Computed values

r2SCAN run on Ni2TaAl in Fm-3m, (111) surface, ending in half a plane of Al over Ni finished: mean in-plane tensile surface stress = 1.9 N/m
r²SCAN with HSE06 band edges run on monoclinic Na2BeB2O5 in C2/c, No. 15, Be-on-B antisite defect, in the growth limit that most favours this defect (remark: further charges may be stable) finished: energy of formation for net charge 0 with the electron chemical potential at the VBM = 1.34 eV, energy of formation for net charge -1 with the electron chemical potential at the VBM = 4.21 eV
HSE06 run on orthorhombic Bi2O2S in Pnnm, No. 58, (100) surface plane, O termination above Bi and S, from the bulk band edges finished: ionisation energy = 5.40 eV
r2SCAN run on orthorhombic LaPd in Cmcm, No. 63, (010) surface plane, La termination above Pd finished: surface energy σ = 0.76 J/m²
r²SCAN+rVV10 run on rhombohedral Rb4CdCl6 in R-3c, No. 167, neutral Cd monovacancy, cadmium-rich environment (remark: ends as Cl on Cd's site beside a vacancy of Cl) finished: formation energy = 5.63 eV
HSE06 run on β-Ga2O3 in C2/m, Zn on Ga's site next to Zn on Ga's site (remark: the host may rearrange around Zn_Ga–Zn_Ga(+1)) finished: E_bind (Fermi level at the host's own trapped hole's level, positive means attraction) = 0.60 eV
r2SCAN run on rock-salt CsF in Fm-3m, (210) surface, ending in half a plane of CsF over CsF, from the bulk band edges finished: electron affinity χ = -0.40 eV
HSE06 run on baddeleyite-type HfO2, Ba replacing Hf neighboring In replacing Hf finished: metastable charge-state transition level (3-/2-) referenced to the VBM = 2.07 eV, metastable charge-state transition level (3-/2-) under the CBM = 3.61 eV
HSE06 run on orthorhombic Au2O3 in Fdd2, No. 43, Nd replacing Au (remark: 4f levels left out) finished: charge-state transition level (0/+) referenced to the VBM = 0.59 eV, charge-state transition level (0/+) under the CBM = 1.93 eV
r2SCAN run on Co2FeAl in P4/mmm, (100) surface, ending in FeAl over 2 Co finished: vacuum work function = 3.83 eV
r²SCAN with HSE06 band edges run on cubic Mg6GeO8 in Fm-3m, No. 225, Mg-on-Ge antisite defect (remark: further charges may be stable) finished: charge-state transition level (2-/-) referenced to the VBM = 2.81 eV, charge-state transition level (2-/-) under the CBM = 3.38 eV
r2SCAN run on hexagonal CoRu3 in P-6m2, No. 187, Si in dilute solid solution (remark: it replaces Co; with a chemical potential of 0.0 eV for the replaced atom) finished: dissolution energy from the elemental solute = -1.12 eV